| crystal | symmetry | system | method | remark | result | observed |
|---|---|---|---|---|---|---|
| rhombohedral Ba-Ga compound BaGa | R-3m, #166 | (01-18) surface plane | DFT (r2SCAN) | - | work function 2.4 eV | - |
| TiPd2Be | P4/mmm | - | DFT (r2SCAN) | - | volume 13 Å³ per atom | - |
| cubic rhenium gallium arsenide (ReGa<sub>26</sub>As<sub>27</sub>) | F-43m, #216 | - | r²SCANh | - | magnetic moment 0.0 μB per atom | - |
| orthorhombic rhodium germanide (Rh<sub>3</sub>Ge<sub>4</sub>) | Pnma, #62 | - | DFT (r2SCAN) | - | magnetic moment 0.0 μB per atom | - |
| monoclinic Co<sub>19</sub>Si<sub>8</sub>B<sub>4</sub> | C2, #5 | (10-1) surface plane | DFT (r2SCAN) | - | surface energy 2.3 J/m² | - |
| triclinic Y<sub>2</sub>Ga<sub>3</sub>Al<sub>3</sub>(BO<sub>3</sub>)<sub>8</sub> | P1, #1 | - | hybrid DFT (HSE06) | - | least vertical distance from the electrons' band to the next, near its edge, in HSE06, up to 5 eV 0.19 eV | - |
| tetragonal Ga<sub>2</sub>GeSe | I-42d, #122 | - | derived from HSE06, and from the study of doping limits (r²SCAN+rVV10, against HSE06's band edges) | - | span between the two doping limits 0.93 eV | - |
| orthorhombic calcium lead oxide (CaPb<sub>2</sub>O<sub>3</sub>) | Pnma, #62 | (001) surface plane | DFT (r2SCAN) | - | ionization energy 4.6 eV | - |
| AgGaTeS | Cc | V on Ga's site | the study of a defect (r²SCAN+rVV10, along one configuration coordinate) | - | width of the defect's emission band at half its height, at 300 K 0.19 eV | - |
| PtSbI | P42/mmc | - | r²SCAN+rVV10 | - | bulk modulus 40 GPa | - |
| monoclinic barium cadmium bromide (Ba<sub>2</sub>CdBr<sub>6</sub>) | P2<sub>1</sub>/c, #14 | - | DFT (r2SCAN) | - | volume 34 Å³ per atom | - |
| UPt8 | I4/mmm | - | DFT (r2SCAN) | - | magnetic moment 0.0 μB per atom | - |
| monoclinic K<sub>2</sub>Se<sub>2</sub>O<sub>7</sub> | C2/c, #15 | (100) surface plane | r²SCAN+rVV10 | - | ionization energy 7.4 eV | - |
| tetragonal Ti-V-Co compound Ti<sub>2</sub>V<sub>2</sub>Co | I4/mmm, #139 | - | r²SCAN+rVV10 | - | density 6.18 g/cm³; energy above competing phases 13 meV/atom; cohesive energy 5.09 eV/atom; states at Fermi level 1.07 per eV per atom | - |
| CoTiO3 | R-3 | - | r²SCAN+U | - | density 4.97 g/cm³; energy above competing phases -1 meV/atom | density 5 g/cm³ |
| monoclinic Li<sub>4</sub>Ni<sub>3</sub>Fe<sub>3</sub>W<sub>2</sub>O<sub>16</sub> | Cm, #8 | - | r²SCAN+U | - | magnetic moment 0.1 μB per atom | - |
| rhombohedral TmSc(BO<sub>3</sub>)<sub>2</sub> | R-3, #148 | - | DFT (r2SCAN) | - | formation energy -3.3 eV per atom | - |
| Ni27AlSi26 | Pm-3m | - | DFT (r2SCAN) | - | magnetic moment 0.0 μB per atom | - |
| MgCd2ZnSe4 | I-42m | (102) surface | r²SCAN+rVV10 | - | surface energy 0.5 J/m² | - |
| InGa3O6 | Cm | - | B3LYP | - | volume 12 Å³ per atom | - |
| cubic titanium nitride (Ti<sub>8</sub>N<sub>7</sub>) | Fm-3m, #225 | - | DFT (r2SCAN) | - | shear modulus 153 GPa; Young's modulus 386 GPa | - |
| rhombohedral rubidium samarium selenide (RbSmSe<sub>2</sub>) | R-3m, #166 | - | r²SCAN+rVV10 | - | formation energy -2.0 eV per atom | - |
| Ti<sub>2</sub>AlC MAX phase | P6<sub>3</sub>/mmc, #194 | (0001) surface plane | DFT (r2SCAN) | on the Al side of (0001), with the saddle 0.07 eV below the gas | barrier to splitting gaseous H2O in r2SCAN 0.00 eV | - |
| C12N2F10 | C2/c | - | the study of doping limits (r²SCAN+rVV10, against HSE06's band edges) | - | n-type doping limit below the conduction-band bottom 0.17 eV; p-type doping limit above the valence-band top 0.49 eV | - |